CHGNet 0.3.0 (machine-learned potential) gives NiCo₃Si₈ (space group Cmmm, orthorhombic) (+0.8% (010) biaxial strain) a strain energy of 0.340 meV atom⁻¹ and an avg. in-plane stress (+ = tension) of 0.548 GPa.
PBE gives KMgSb (space group P4/nmm, tetragonal) (-3% equibiaxial strain in (001), other strain components zero) a strain energy of 11.97 meV atom⁻¹ and an avg. in-plane stress (+ = tension) of -2.088 GPa.
LDA predicts that δ′-dititanium nitride (+3% (001) biaxial strain) (remark: doubtful: it includes the strain energy of another functional's geometry) has a strain energy of 44.70 meV atom⁻¹.
PBE predicts that Mg3ZnO4 (space group C2/m) (+1.5% biaxial strain in the (001) plane, other dimensions held) has a strain energy of 4.545 meV atom⁻¹ and an avg. in-plane stress (+ = tension) of 5.175 GPa.
r2SCAN predicts that NiAl₇ (space group C2/m, monoclinic) (-2.25% (001) biaxial strain) has a strain energy of 10.24 meV atom⁻¹ and an avg. in-plane stress (+ = tension) of -5.162 GPa.
PET-MAD-S 1.6 (machine-learned potential) predicts that Ta₃Mo₅ (space group Pmmm, orthorhombic) (+1.5% (010) biaxial strain) has a strain energy of 7.077 meV atom⁻¹ and an avg. in-plane stress (+ = tension) of 4.364 GPa.
PET-OMat-S (machine-learned potential) predicts that a sheet of MoSTe (-2% biaxial strain in its plane) has a strain energy of 11.57 meV atom⁻¹ and a mean in-plane stress (σxx + σyy)/2 (negative in compression) of -2.965 N/m.
r2SCAN gives Ti₄Ta₃VC₈ (space group C2/m, monoclinic) (uniaxial strain ∥ [001]: +1.2%) a strain energy of 2.259 meV atom⁻¹ and a uniaxial stress (tension positive) of 5.887 GPa.
PBE predicts that Al₂CS (space group R3m, rhombohedral) (uniaxial strain ∥ [1-100]: +0.5%) has a strain energy of 0.179 meV atom⁻¹ and a uniaxial stress (tension positive) of 0.931 GPa.
PBEsol gives InAlSe₃ (space group C2/m, monoclinic) (uniaxial strain ∥ [100]: +4.5%) a strain energy of 5.425 meV atom⁻¹ and a uniaxial stress (tension positive) of 1.663 GPa.
PBE gives beta-TaNO (space group P2₁/c, monoclinic) (uniaxial strain ∥ [001]: -2.4%) a strain energy of 7.987 meV atom⁻¹ and a uniaxial stress (tension positive) of -9.656 GPa.
MACE-MPA-0 (machine-learned potential) predicts that Sn2ZrTiO6 (space group Pmm2) (-3% uniaxial strain along [010]) has a strain energy of 4.094 meV atom⁻¹ and a uniaxial stress (tension positive) of -2.904 GPa.
MEAM (force field) predicts that PtNi₃ (space group C2/m, monoclinic) (+2% uniaxial deformation along [010], cell otherwise fixed) has a strain energy of 5.090 meV atom⁻¹ and a uniaxial stress (tension positive) of 6.465 GPa.
PBEsol predicts that SnSi (space group F-43m) (-1.5% biaxial strain in the (111) plane) has a strain energy of 5.536 meV atom⁻¹ and an avg. in-plane stress (+ = tension) of -2.240 GPa.
PBE predicts that indium nitride (space group F-43m, cubic) (-4.5% equibiaxial strain in (001), other strain components zero) has a strain energy of 60.07 meV atom⁻¹ and an avg. in-plane stress (+ = tension) of -14.43 GPa.
LDA gives CdSnSbBi (space group Pmm2) (-1% biaxial strain in the (100) plane) (remark: doubtful: it relaxed to a cell whose proportions differ from the given one's by over 8%) a strain energy of 0.998 meV atom⁻¹ and an avg. in-plane stress (+ = tension) of -0.643 GPa.
LDA gives a sheet of ordered W₀.₅Mo₀.₅Se₂ (+1.5% equibiaxial in-plane strain) (remark: doubtful) a strain energy of 6.080 meV atom⁻¹.
r2SCAN gives CsSnI2Br (space group P4/mmm) (+2.4% biaxial strain in the (001) plane) (remark: doubtful) a strain energy of 6.606 meV atom⁻¹.
MACE-MPA-0 (machine-learned potential) predicts that MgCdZn2O4 (space group P3m1) (+2% biaxial strain in the (11-20) plane) has a strain energy of 5.495 meV atom⁻¹ and an avg. in-plane stress (+ = tension) of 3.343 GPa.
MACE-MPA-0 (machine-learned potential) gives ZrTaC₂ (space group Pmm2, orthorhombic) (+0.5% (010) biaxial strain) a strain energy of 0.899 meV atom⁻¹ and an avg. in-plane stress (+ = tension) of 2.267 GPa.
PBE gives TaNbO5 (space group C2/m) (+1% uniaxial strain along [010]) a strain energy of 2.642 meV atom⁻¹ and a uniaxial stress (tension positive) of 6.289 GPa.
PBE gives ordered Sn₀.₈₇₅Si₀.₁₂₅ (space group P3m1, trigonal) (-0.75% (10-10) biaxial strain) a strain energy of 0.948 meV atom⁻¹ and an avg. in-plane stress (+ = tension) of -0.620 GPa.
PET-MAD-S 1.6 (machine-learned potential) predicts that 21R-silicon carbide (space group R3m, rhombohedral) (-2% (0001) biaxial strain) has a strain energy of 14.72 meV atom⁻¹ and an avg. in-plane stress (+ = tension) of -11.88 GPa.
AM05 predicts that Au₂BiScO₄ (space group P-3m1, trigonal) (+1.5% (0001) biaxial strain) has a strain energy of 2.824 meV atom⁻¹ and an avg. in-plane stress (+ = tension) of 1.782 GPa.
PBEsol gives Sc₃InAl₂N₆ (space group Cm, monoclinic) (+1.5% equibiaxial strain in (001), other strain components zero) a strain energy of 7.782 meV atom⁻¹ and an avg. in-plane stress (+ = tension) of 7.697 GPa.
PBE predicts that TaSi₅C₆ (space group P3m1, trigonal) (+2% (0001) biaxial strain) (remark: doubtful) has a strain energy of 13.02 meV atom⁻¹.
r2SCAN predicts that ordered Sc₀.₇₅Al₀.₂₅N (space group C2/m, monoclinic) (-2.4% equibiaxial strain in (001), other strain components zero) has a strain energy of 22.67 meV atom⁻¹ and an avg. in-plane stress (+ = tension) of -15.09 GPa.
PET-OMat-S (machine-learned potential) predicts that Ti₂RuAl₃ (space group I-4m2, tetragonal) (+1.2% (001) biaxial strain) has a strain energy of 2.259 meV atom⁻¹ and an avg. in-plane stress (+ = tension) of 2.228 GPa.
PET-OMat-S (machine-learned potential) gives B20 CoSi (space group P213) (-0.5% biaxial strain in the (001) plane) a strain energy of 0.673 meV atom⁻¹ and an avg. in-plane stress (+ = tension) of -2.002 GPa.
PET-OMat-S (machine-learned potential) predicts that chalcopyrite silver indium selenide (+1% (001) biaxial strain) has a strain energy of 0.720 meV atom⁻¹ and an avg. in-plane stress (+ = tension) of 0.403 GPa.
rigid-ion Morse (force field) predicts that gamma-dicalcium silicate (space group Pnma, orthorhombic) (+2.4% (010) biaxial strain) has a strain energy of 7.445 meV atom⁻¹ and an avg. in-plane stress (+ = tension) of 3.506 GPa.
SevenNet-0 (machine-learned potential) gives Fe₃Co₇ (space group Amm2, orthorhombic) (-1% (001) biaxial strain) a strain energy of 1.211 meV atom⁻¹ and an avg. in-plane stress (+ = tension) of -1.821 GPa.